First-principles data

Compound; Symmetry; Functional; Shortest distance from S to its first shell of neighbours [Å]; Longest distance from S to its first shell of neighbours [Å]
Cs2SiS3; C2/m; DFT-HSE06; 2.071; 2.198